First-principles data

r2SCAN run on Cm(OH)2F in #11 finished: hole mass (along c) = 8.0 m_e, hole mass (along b) = 8.7 m_e
r2SCAN+U run on h-TmFeO3 finished: formation energy = -2.92 eV/atom